According to rSCAN, rocksalt aluminum arsenide in Fm-3m has a D(E) averaged from about 0.4 eV below to about 0.4 eV above E<sub>F</sub> of 0.354 states/eV per atom.
At the r²SCANh level, a lutetium-for-lanthanum substitution (Lu<sub>La</sub>) in double perovskite TiLa<sub>2</sub>MgO<sub>6</sub> (1 in 8) shows a computed widest DOS gap near the Fermi level E<sub>F</sub> of 4.660 eV and a computed energy gap between occupied and unoccupied states of 4.660 eV.
At the r²SCAN level, the neutral zinc self-interstitial (Zn<sub>i</sub>) in ZnCuAgY<sub>3</sub>Mg<sub>3</sub> in P-6 (27-atom cell) (remark: doubtful: a label or description may not fit the structure that was computed) shows a D(E) averaged from about 0.4 eV below to about 0.4 eV above E<sub>F</sub> of 0.680 states/eV per atom.
At the r²SCAN level, S substituting for Te (site 6 of 7) in Mo3VSeTe7 in P3m1 (1 in 21) (remark: doubtful: it includes the strain energy of another functional's geometry) shows an energy of substitution of -1.05 eV.
At the r²SCAN+rVV10 level, ZnCoRhMn in F-43m shows a D(E) averaged from about 0.4 eV below to about 0.4 eV above E<sub>F</sub> of 0.929 states/eV per atom, a spin polarization near the Fermi level of -27.35 % and a largest local spin magnetic moment μ<sub>spin</sub> of 3.571 μB.
According to PBEsol, neutral cobalt on the scandium site (Co<sub>Sc</sub>) in AuCo<sub>4</sub>Sc in F-43m (24-atom cell) has a D(E) averaged from about 0.4 eV below to about 0.4 eV above E<sub>F</sub> of 1.253 states/eV per atom, a spin polarization near the Fermi level of -70.60 %, a M<sub>tot</sub> per cell of 25.94 μB and a largest local spin magnetic moment μ<sub>spin</sub> of 1.857 μB.
At the PBEsol level, a neutral H interstitial in Mg2TaPd9 in P4/mmm (24-atom cell) shows a D(E) averaged from about 0.4 eV below to about 0.4 eV above E<sub>F</sub> of 0.641 states/eV per atom.
According to HSE06, Cu<sub>2</sub>Na<sub>2</sub>RbCsP<sub>2</sub> in Pm has a volume per atom of 27.9 Å3/atom.
According to vdW-DF3-opt2, BiSc<sub>3</sub>Te<sub>2</sub> in Immm has a ΔH<sub>f</sub> of -1.03 eV per atom.
According to PBEsol, GaCuZr<sub>4</sub> in P4/mcc has a D(E) averaged from about 0.4 eV below to about 0.4 eV above E<sub>F</sub> of 1.169 states/eV per atom, a Voigt–Reuss–Hill shear modulus of 25.21 GPa, a Young's modulus (Voigt–Reuss–Hill average) of 70.51 GPa, an elastic constant C<sub>11</sub> of 159.7 GPa, an elastic constant C<sub>12</sub> of 93.97 GPa and an elastic constant C<sub>13</sub> of 100.7 GPa.
According to optB88-vdW, a (110)-oriented slab of ZnBa (about 11 Å thick, with Ca for the outermost Ba) has a D(E) averaged from about 0.2 eV below to about 0.2 eV above E<sub>F</sub> of 0.679 states/eV per atom.
At the OFR2 level, Y2Pt4InAl in P-3m1 shows a D(E) averaged from about 0.2 eV below to about 0.2 eV above E<sub>F</sub> of 0.527 states/eV per atom.
According to r²SCAN+SOC, an yttrium-for-lanthanum substitution (Y<sub>La</sub>) in InNi<sub>2</sub>La in P6<sub>3</sub>/mmc (1 in 8) has a D(E) averaged from about 0.4 eV below to about 0.4 eV above E<sub>F</sub> of 0.662 states/eV per atom.
At the mBEEF level, a neutral scandium vacancy (V<sub>Sc</sub>) (site 2 of 3) in InSc<sub>3</sub>Y<sub>2</sub>N<sub>6</sub> in C2 (36-atom cell, from the pure elements) (remark: doubtful: it includes the strain energy of another functional's geometry) shows a ΔE<sub>f</sub> of 9.25 eV.
According to LDA, MoW2Mn6Si3 in C2/m (remark: doubtful: it includes the strain energy of another functional's geometry) has a ΔH<sub>f</sub> of -0.31 eV per atom.
At the LAK level, Cl substituting for Se (next to 3 Pd) in PtPd2Te4Se2 in Cm (1 in 6) (remark: doubtful: it includes the strain energy of another functional's geometry) shows an energy of substitution of -0.98 eV.